Calculated properties

Q: What does r2SCAN+rVV10 give for AgB$_{2}$PO$_{6}$ (space group No. 15)?
A: The formation energy per atom is -2.10 eV/atom.

Q: What does r2SCAN give for Ag$_{2}$HgCdF$_{8}$ (space group No. 22)?
A: The formation energy per atom is -1.67 eV/atom.

Q: What does r2SCAN give for LaNiGa (space group No. 12)?
A: The formation energy per atom is -0.61 eV/atom.

Task: estimate the r2SCAN+rVV10 result for DyIBr$_{2}$ (space group No. 12).
Answer: formation energy per atom -1.96 eV/atom